Computed values

* monoclinic Ag2Pd (100) surface [No. 12], 9.2 Å thick: PBE (remark: doubtful: it includes the strain energy of another functional's geometry) surface energy 1.01 J/m^2
* orthorhombic MnLaSi2 (001) surface [No. 63], 8.1 Å thick: PBE surface energy 1.35 J/m^2
* VW3 [Cmmm], (010) surface, 8.9 Å film: WC (remark: doubtful: it includes the strain energy of another functional's geometry) surface energy 3.40 J/m^2
* trirutile magnesium ditantalate (001) surface, 13.8 Å thick: PET-OMat-S+D3(BJ) (machine-learned potential) surface energy 2.34 J/m^2
* rhombohedral elemental silver (Ag) [No. 166], (10-11) surface, 12.3 Å thick: LDA (remark: doubtful: it includes the strain energy of another functional's geometry) surface energy 1.18 J/m^2; vs measured: Ag (phase not stated): mean surface energy 1.12 J/m² (at melting point)
* CaC2-type barium dioxide (001) surface, 10.3 Å thick: PBE (remark: doubtful: it includes the strain energy of another functional's geometry) surface energy 0.20 J/m^2
* trigonal Co2FeSi6 (10-10) surface [No. 164], 13.0 Å thick: PBE (remark: doubtful: it includes the strain energy of another functional's geometry) surface energy 1.87 J/m^2
* orthorhombic W3Nb2 (010) surface [No. 69], 9.0 Å thick: MACE-MPA-0 (machine-learned potential) surface energy 2.82 J/m^2
* monoclinic ZrHfH4 (010) surface [No. 12], 5.3 Å thick: r²SCAN+rVV10 (remark: doubtful: it includes the strain energy of another functional's geometry) surface energy 2.12 J/m^2
* hexagonal NbTaC2 (11-20) surface [No. 187], 7.4 Å thick: PBE (remark: doubtful: it includes the strain energy of another functional's geometry) surface energy 2.39 J/m^2
* orthorhombic NiPtSi2 (010) surface [No. 26], 17.6 Å thick: PET-OMat-S (machine-learned potential) surface energy 1.83 J/m^2
* MgZnO2 [C2/m], (010) surface, 4.5 Å film: PET-OMAD-S (machine-learned potential) surface energy 2.01 J/m^2
* rhombohedral NiCoGe2Si2 (11-20) surface [No. 166], 5.8 Å thick: PBE (remark: doubtful: it includes the strain energy of another functional's geometry) surface energy 1.18 J/m^2
* B1 tantalum monocarbide (001) surface, 4.5 Å thick: PBE surface energy 1.70 J/m^2; vs measured: TaC (phase not stated): mean surface energy 1.29 J/m² (1373 K)
* tetragonal Al2GaInN4 (100) surface [No. 82], 6.8 Å thick: LDA surface energy 2.83 J/m^2
* HgAs2O6 [P-31m], (11-20) surface, 7.4 Å film: MACE-MPA-0 (machine-learned potential) surface energy 0.41 J/m^2
* orthorhombic VTaH (010) surface [No. 43], 6.8 Å thick: r²SCAN+rVV10 (remark: doubtful: it includes the strain energy of another functional's geometry) surface energy 2.37 J/m^2
* monoclinic SnCuAg2 (010) surface [No. 6], 20.6 Å thick: optB88-vdW (remark: doubtful: it includes the strain energy of another functional's geometry) surface energy 0.58 J/m^2
* monoclinic Zn2Mg3O5 (100) surface [No. 12], 17.5 Å thick: PBE+U (remark: doubtful: it includes the strain energy of another functional's geometry) surface energy 2.38 J/m^2
* orthorhombic Ti4HfN5 (001) surface [No. 71], 22.9 Å thick: PET-MAD-S 1.6 (machine-learned potential) surface energy 3.03 J/m^2
* Mg4AlSb [R-3m], (11-20) surface, 7.0 Å film: LDA (remark: doubtful: it includes the strain energy of another functional's geometry) surface energy 0.73 J/m^2
* rock-salt ScBi [Fm-3m], (001) surface, 15.0 Å film: PBE (remark: doubtful: it includes the strain energy of another functional's geometry) surface energy 0.44 J/m^2
* WMoN2 [Pmm2], (110) surface, 9.1 Å film: r²SCAN surface energy 1.82 J/m^2
* AlBN2 [Cm], (010) surface, 4.1 Å film: PBEsol (remark: doubtful: it includes the strain energy of another functional's geometry) surface energy 2.25 J/m^2
* orthorhombic Al2SeS (100) surface [No. 31], 9.4 Å thick: r²SCAN (remark: doubtful: it includes the strain energy of another functional's geometry) surface energy 0.67 J/m^2
* beta-gallia (100) surface, 6.1 Å thick: PBE surface energy 0.42 J/m^2
* CoSn2 [I4/mcm], (101) surface, 8.2 Å film: r²SCAN surface energy 0.77 J/m^2
* rhombohedral ZnHgCd3Te5 (11-20) surface [No. 160], 4.6 Å thick: PBE surface energy 0.14 J/m^2
* rhombohedral Al3GaAs4 (11-20) surface [No. 160], 10.0 Å thick: MACE-MPA-0 (machine-learned potential) surface energy 0.64 J/m^2
* B31 nickel monosilicide (001) surface, 14.0 Å thick: vdW-DF-C09 (remark: doubtful: it includes the strain energy of another functional's geometry) surface energy 2.42 J/m^2
* hexagonal SrRbCO3F (11-20) surface [No. 187], 13.2 Å thick: r²SCAN+D3(BJ) surface energy 0.60 J/m^2
* ilmenite-type potassium metaantimonate (11-20) surface, 5.5 Å thick: PBEsol (remark: doubtful: it includes the strain energy of another functional's geometry) surface energy 0.70 J/m^2